At the PET-OMat-S (machine-learned potential) level, cubic Ag1 Ni1 P1 (F-43m) (remark: without LO-TO splitting) shows a maximum zone-center phonon frequency (no LO-TO splitting) of 261 cm-1.
At the GAM level, GaAl4N5 (R3m) shows an electron effective mass of 0.28 m0.
According to r²SCAN, FeIr7 (Fm-3m) (remark: not the ground state) has an enthalpy of formation of -0.1 eV atom⁻¹.
According to LDA (VWN), orthorhombic Pt1 Y2 Zn1 (Amm2) has a DOS near EF (about ±0.2 eV) of 0.816 states/eV per atom and a mean Fermi speed of 3.099 10⁵ m/s.
At the r²SCAN level, Cs2AgRhF6 (Fm-3m) shows a ρ of 5.671 g/cc, a mean nearest-neighbour distance of 2.271 Å, an a-axis lattice constant of 8.844 Å and a mean bond length between the Ag site and its 6 nearest neighbours of 2.418 Å.
According to GGA-PBEsol, NaKO (R3m) has a lowest zone-center optical phonon frequency (negative if imaginary) of 168.8 cm-1, an average electronic part of the relative permittivity of 3.360, an isotropic average of the lattice thermal conductivity tensor at 300 K of 3.401 W/(m K), an in-plane (⊥ c) lattice thermal conductivity at 300 K of 3.892 W/(m K), a lattice thermal conductivity parallel to c (300 K) of 2.419 W/(m K) and an isotropic average of the lattice thermal conductivity tensor at 300 K in the absence of isotopic disorder of 3.406 W/(m K).
At the r²SCAN level, Y6Zn3Al2Ga (Immm) shows an atomic volume of 23 Å^3/atom.
According to r²SCAN, orthorhombic As2 Ba1 Mn1 O1 Ti1 (Pmmm) has an enthalpy of formation of -1.5 eV atom⁻¹.